{"formula": "tetragonal LaPtGe3", "sg": "I4mm", "xc": "HISS", "computed electronic band gap [eV]": 0.0}